DFT results

amorphous In-Zn oxide (In:Zn = 5:1), O atom (bonded to 4 In; 2.88 Å from the defect) at an O vacancy holding one H (charge +1; as H on metal; the missing O was bonded to 4 In; nearest metals In at 2.0 Å, In at 2.2 Å, In at 2.8 Å, In at 3.0 Å and In at 3.6 Å) | LAK on r2SCAN geometries (remark: such values missed their lab check; a learned potential made the glass) | ¹⁷O quadrupolar coupling constant C_Q: -1.85 MHz
dissociation of adsorbed SiH2Cl2 into adsorbed SiH2Cl and Cl on the I-covered, Si-terminated NbSi2(10-12) surface (5.2 I nm⁻²), lateral cell area: 1.53 nm² | harmonic transition-state theory on RPBE//rev-vdW-DF2 (remark: the surface itself rearranges; the reactant is unbound in this method, so this means little) | log10 of the forward rate constant in s⁻¹ at 200 °C: -4.2 | log10 of the forward rate constant in s⁻¹ at 300 °C: -1.4 | log10 of the forward rate constant in s⁻¹ at 400 °C: 0.5
a-In–Ga–Zn–O with cation ratio In:Ga:Zn = 1:3:6, O atom (neighbours Ga at 1.93 Å (which has 4 O), Zn at 2.00 Å (4 O), Zn at 2.00 Å (4 O), In at 2.51 Å (5 O); 2.87 Å from the defect) at an O vacancy (charge +2; the missing O was bonded to 1 In and 2 Zn; nearest metals In at 2.3 Å, Zn at 2.6 Å, Zn at 2.9 Å, Zn at 2.9 Å and Zn at 3.1 Å), 1 eV line broadening, absolute energy scale set by the measured peak of ZnO | LAK with a full core hole on r2SCAN geometries (remark: such values missed their lab check; a learned potential made the glass) | rising-edge energy at 0.25 Mb in the O K-edge absorption spectrum: 531.69 eV | center of mass of the O K-edge XAS spectrum between 528 and 548 eV: 538.09 eV | location of the 1st of 2 maxima in the O K-edge absorption cross-section: 535.8 eV | energy of the 2nd of 2 maxima in the oxygen K-edge X-ray absorption spectrum: 541.4 eV
reaction Mg(SiH3)2(g) + e⁻ → Mg(SiH3)⁺(g) + SiH3⁻(g) + e⁻ | B2GP-PLYP-D3(BJ)//ωB97X-D3(BJ) (remark: not checked against measurements) | thermochemical threshold at 0 K: 7.62 eV
amorphous In-Zn oxide (In:Zn = 2:1), O atom (bonded to 2 In and 2 Zn; 3.05 Å from the defect) at an O vacancy holding one H (charge +1; as H on metal; the missing O was bonded to 2 In and 2 Zn; nearest metals In at 2.1 Å, Zn at 2.2 Å, Zn at 2.6 Å, In at 2.6 Å and Zn at 3.3 Å) | r²SCAN (remark: such values missed their lab check; a learned potential made the glass) | ¹⁷O quadrupolar coupling constant C_Q: 2.65 MHz | EFG asymmetry parameter η: 0.09
oxygen atom adsorbed on the Si termination of IrSi(011), axes b < a < c, the most weakly bound atom of an adsorbed layer of 5.1 O atoms/nm² (4 per cell), with the others left on the surface, most stable site | rev-vdW-DF2 (remark: the layer reconstructs the surface, and other reconstructions may be lower; metastable, as a structure with a displaced host atom lies lower) | lowest of the three vibrational frequencies of O (host atoms fixed): 195 cm⁻¹ | O vib. freq. (fixed host, 2nd highest of 3 modes): 344 cm⁻¹ | O local vibrational mode (LVM) frequency, highest of three, host frozen: 721 cm⁻¹
process H2O + SiH(OH)3 → Si(OH)4 + H2 in the aqueous phase, in pure water, 1 M undissociated molecules, continuum solvation only | ωB97M-V/C-PCM//B3LYP-D4 (remark: checked against only a few measurements) | ΔG of reaction (25 °C): -95.7 kJ/mol
NiAl (space group No. 221), freestanding 3.04 nm (110) film, 15 atomic layers thick, top surface covered by an ordered hydrogen overlayer at 8.6 atoms nm⁻² | RPBE on rescaled r2SCAN geometries (remark: not checked against measurements) | surface binding energy per adsorbed H atom with respect to ½ H2 (negative if favourable, not ZPE-corrected): -0.16 eV
polar Pca2₁ phase of HfO2 doped with N on 6.25% of anion sites and compensated by vacancies on 3.12% of O sites, fully relaxed (zero stress), Hf32O58N4 supercell, single ferroelectric domain, Voigt axes 1 ∥ long lattice vector and 3 ∥ P counted from fluorite | r²SCAN (remark: not checked against measurements) | piezoelectric stress coefficient e33: -0.39 C m⁻² | piezoelectric stress coefficient e31: -0.83 C m⁻² | piezoelectric stress coefficient e32: -0.95 C m⁻² | piezoelectric stress coefficient e15: -0.12 C m⁻² | piezoelectric stress coefficient e24: 0.89 C m⁻²
a-In–Ga–Zn–O with cation ratio In:Ga:Zn = 2:1:1, O atom (bonded to 3 In and 1 Ga; 2.61 Å from the defect) at interstitial H (charge -1; as H on metal; nearest metals In at 1.8 Å, In at 1.9 Å, Ga at 2.8 Å, In at 3.4 Å and Ga at 3.5 Å) | HSE06 on r2SCAN geometries (remark: such values missed their lab check; a learned potential made the glass; usually not the lowest form at this charge; the sign means little, as η is near 1) | ¹⁷O quadrupolar coupling constant C_Q: 1.69 MHz
clean (-111) surface of monoclinic HfO2, ordered monolayer of the thiol C18H38S (R-SH → RS* + H*, R = octadecyl, H* on a surface anion), areal density 2.29 nm⁻², 1-molecule supercell | optB88-vdW on rev-vdW-DF2 geometries (remark: this kind of calculation missed its lab check; such changes were mostly too negative) | work function shift relative to the uncoated surface, from the vacuum potential step in the absence of band bending: -0.88 eV
gas-phase dissociation Ti(NH2)(NMe2)2⁻ → Ti(NMe2)2⁻ + NH2 | ωB97M-V//ωB97X-D3(BJ) (remark: not checked against measurements; a ground state's spin is unsure; the ion is at best metastable) | D(0 K): 3.71 eV
C at the Σ7 (0001) twist boundary in hexagonal close-packed Ru, on the most open Ru site of the GB, 1 solute/1.33 nm² | r²SCAN (remark: this method missed its lab check; the solute relaxes over 1 Å off that site) | ΔE_seg from a bulk Ru interstitial site (negative = attractive): 0.59 eV
Si-I, Ag at a substitutional site adjacent to H in an interstitial position (Ag_{Si}–H_{i}), charge +1, spin 1/2, about C1 symmetry, nucleus: Si with 4 Si at 2.35 to 2.36 Å, 3.74 Å from the atom with the most spin | r2SCAN on HSE06 geometries (remark: the isotropic part lacks core polarization) | ²⁹Si isotropic hyperfine coupling constant: -19.0 MHz | anisotropic part b of the silicon-29 hyperfine interaction (where A∥ = a + 2b): -4.37 MHz
gaseous HfF4(PH3)⁻, doublet, anion of: tetrafluoro(phosphine)hafnium | ωB97X-D3(BJ) | Hirshfeld charge on Hf: 0.55 e | Hirshfeld q_min(F): -0.35 e | most positive stockholder (Hirshfeld) charge of any F atom: -0.34 e | Hirshfeld (stockholder) charge on the phosphane ligand: -0.17 e | Hirshfeld ρs(Hf): 0.41 | lowest Hirshfeld spin population on a single F atom: 0.01
amorphous In-Ga-Zn oxide (In:Ga:Zn = 2:1:2), O atom (bonded to 1 In and 3 Zn; 3.04 Å from the defect) at interstitial H (charge -1; as a hydroxyl; nearest metals Zn at 2.3 Å, In at 2.5 Å, Zn at 2.5 Å, In at 2.6 Å and Ga at 2.7 Å) | r²SCAN (remark: not checked against measurements; a learned potential made the glass; it may ionize in a larger cell; metals trap two of the electrons, and in HSE06 such forms are almost never as stable as charge +1; includes a lasting rearrangement of the glass; without the cell's charged background, about 0.2 eV higher per unit of positive charge; with the core hole its sign may differ) | ΔEB(O 1s, initial state) with respect to the pristine-film O average: 0.13 eV | initial-state O 1s core-level binding energy shift relative to the same atom in the defect-free structure: -0.34 eV
gas-phase dissociation AlH(iPr) → AlH + iPr | CCSD(T)//ωB97X-D3(BJ) (remark: not checked against measurements) | bond dissociation energy (BDE) at 0 K: 1.50 eV
Si4O5N2 on Si(001), Si atom (bonded to 3 N at 1.73 to 1.83 Å and 1 Si at 2.35 Å; 1.4 Å into the amorphous Si4O5N2 from the interface) in a stack | HSE06 ΔSCF (remark: atoms' shifts narrowly missed their lab check; one small model of the interface; the frozen core made Si's shifts 12% too large in test molecules; includes this model's interface dipole) | EB − ⟨EB⟩ for Si 2p (average taken inside the Si layer): 2.53 eV
Bi substitutional at the O site of freestanding single-layer BiOCl | rev-vdW-DF2 (remark: a further charge may be stable) | thermodynamically stable charge state with the Fermi level at mid-gap: 1 e
elementary step CHCCH* + * → CHCC* + H* on Mo(321) | RPBE//rev-vdW-DF2 | barrier height from the adsorbed reactant to the transition state: 0.66 eV
a free-standing (110) film of 6 cation layers cut from tetragonal (P42/nmc) Hf0.5Zr0.5O2, indexed on a 3.6 × 3.6 × 5.2 Å cell, Hf and Zr in alternate planes, with 2 HF taken up on each face per 26 Å² cell | r2SCAN+rVV10 (remark: not checked against measurements; it may have no barrier to the lower form; only metastable) | average cation Bader charge in cation layer 1 from the surface (averaged over both surfaces): 2.74 e | average cation Bader charge in cation layer 2 from the surface (averaged over both surfaces): 2.67 e | average cation Bader charge in cation layer 3 from the surface (averaged over both surfaces): 2.68 e
InGaZnO4 (space group P2/m), vanadium (V, which isn't a vacancy) on Ga's site, with its cations ordered, net spin 1 μB at charge +1 and 2 μB at charge 0 | HSE06 + one-dimensional multiphonon theory (remark: the carrier changes its orbital on the way; from an extrapolated curve; depends on where the coupling is taken; such values missed their lab check badly, and real capture can be far faster) | hole capture cross-section σp at 300 K via direct multiphonon emission, defect charge q = 0 before capture: 2.4e-20 cm² | hole capture cross-section σp at 150 K via direct multiphonon emission, defect charge q = 0 before capture: 4.4e-21 cm² | hole capture cross-section σp at 450 K via direct multiphonon emission, defect charge q = 0 before capture: 1e-19 cm² | hole trapping coefficient at 300 K via direct multiphonon emission, trap charge state 0 prior to capture: 2e-13 cm³/s | apparent activation energy Eσ for hole capture at charge 0, from the cross-section near 300 K: 0.09 eV
bare NiSi(010), in the setting Pnma, whose b is the shortest axis, F atom (in C4F6, which has no bond to the surface; bonded to C; F-C 1.34 Å; one of 4 alike) of reacted octafluorocyclobutane (split into C4F6 (with no bond to the surface) and 2 × F (on Si)), coverage 0.89 per nm² | r2SCAN ΔSCF on r2SCAN+rVV10 geometries (remark: not checked against measurements; the thin slab distorts; the surface is metastable, as it has a lower form; other products may be lower) | F 1s CLS in the initial-state approximation, relative to F bonded to C in gas-phase C4F8, after addition of the adsorbate-free slab's work function: -0.46 eV
amorphous SiO2 with 4.1 OH groups/nm², C atom (in C6H16NSi; bonded to 3 H and C; one of 4 alike) of reacted SiH3(NiPr2) (split into C6H16NSi (on O) and H (on Si)), coverage = 0.69/nm2 | HSE06 ΔSCF on r2SCAN+rVV10 geometries (remark: not checked against measurements; one small patch, and a learned potential made the glass; the surface is metastable, as it has a lower form; other products may be lower) | ΔBE(C 1s) vs. C bonded to 3 H and C in SiH3(NiPr2)(g): -0.19 eV
clean β-Si3N4(10-10) slab, C atom (in CH3Al; bonded to 3 H and Al) of reacted AlMe2Cl (split into CH3Al (on N), CH3 (on Si) and Cl (on Si)), coverage = 0.76/nm2 | r2SCAN ΔSCF on r2SCAN+rVV10 geometries (remark: not checked against measurements; other products may be lower) | ΔEB(C 1s) relative to gaseous Me2AlCl (reference C bound to 3 H and Al): -0.33 eV | initial-state part of the C 1s shift (relative to C bonded to 3 H and Al in gaseous AlMe2Cl): 0.68 eV | final-state (screening) part of the C 1s shift (relative to C bonded to 3 H and Al in gaseous AlMe2Cl): -1.01 eV
amorphous In-Ga-Zn oxide (In:Ga:Zn = 1:3:2), H atom (neighbours Zn at 1.65 Å (which has 3 O), In at 2.16 Å (4 O); nearest O at 2.81 and 2.87 Å) at an O vacancy holding one H (charge 0; as H on metal; the missing O was bonded to 1 In, 1 Ga and 1 Zn; nearest metals Zn at 1.9 Å, In at 2.2 Å, Ga at 2.9 Å, Zn at 3.3 Å and Zn at 3.7 Å) | r²SCAN (remark: not checked against measurements; a learned potential made the glass; this form is never the stable one in HSE06) | isotropic ¹H HFCC: 98 MHz | principal ¹H hyperfine coupling constant of least magnitude: 94.0 MHz | principal hyperfine parameter Aii of ¹H (second largest in magnitude): 95.0 MHz | A_max(¹H) (hyperfine principal value of largest magnitude): 104 MHz
TaN (space group No. 225), random distribution of H on the N sublattice, N-site fraction 24%, overall site fraction 12.0/100 | r2SCAN on PBEsol geometries (remark: the perfect host distorts too) | g(EF), electronic density of states per atom at the Fermi level: 0.27 states/(eV atom)
the gas-phase reaction [BCl2(SH)]2 → 2 BCl2(SH) | ωB97M-V//PBE0-D3(BJ) (remark: not checked against measurements) | enthalpy of dissociation at 298 K: -1.0 kJ/mol | ΔGr at 298 K and 1 bar: -61 kJ/mol | ΔGr at 500 K and 1 bar: -103 kJ/mol | ΔGr at 700 K and 1 bar: -144 kJ/mol
diamond-cubic Ge (space group No. 227), As at a substitutional site adjacent to B at a substitutional site (AsGe–BGe), at the measured lattice, charge 0, atom: Ge with 3 Ge at 2.45 to 2.47 Å and 1 As at 2.52 Å, 2.5 Å from the defect | PBEsol ΔSCF on r2SCAN geometries (remark: such values missed their lab check; one k-point can split like atoms by about 0.3 eV) | Ge 2p BE shift vs. pristine crystal: 0.27 eV
polar orthorhombic (Pca2_1) ZrO2, La on 6.25% of cation sites, Si on 3.12% of cation sites, compensating O vacancies on 1.56% of O sites, zero pressure, one Zr29La2SiO63 SQS | r2SCAN+rVV10 (remark: not checked against measurements) | tr(ε∞)/3: 4.94
wet-etch step in which HF and H3O⁺ in water jointly break the Y-O bond of the Y2O3 cluster model Y(OH)2(H2O)-OY(OH)2(H2O), 3 more waters included explicitly, 1 mol dm⁻³ etchant with its components already associated, metal first takes up the new ligand | ωB97M-V/SMD//B3LYP-D4 (remark: this method missed its lab check; the change with temperature is unreliable; rough, as its top isn't a saddle; the metal has fewer neighbors than in many solids, so may react far more easily than its film; the metal may hold too few waters; ωB97M-V's barriers on metals are below measured ones; forms with a further bridge, which can be much lower, were left out) | largest free energy barrier at 80 °C measured from the reactants or any preceding minimum: 40.5 kJ/mol | base-10 logarithm of the per-bond Eyring rate in s⁻¹ at 80 °C and a pre-associated etchant concentration of 1 mol L⁻¹: 6.9
monoclinic ZrO2 (space group P21/c), N on O's site next to interstitial H, charge +2, at a 3-fold site of O, C1 symmetry, local vibrational mode: the 3rd highest of 3, mainly a stretch of O-N | r²SCAN (remark: its lab check passed, but had no case like this) | change in harmonic wavenumber upon deuteration at the defect's H site: -4.7 cm⁻¹ | harmonic H/D frequency ratio with the defect's H replaced by D: 1.005 | Δω_harm (¹⁴N → ¹⁵N at the defect N): -15.0 cm⁻¹ | ¹⁶O → ¹⁸O isotope shift of the harmonic frequency for an O atom 1.48 Å from the defect N atom: -20.4 cm⁻¹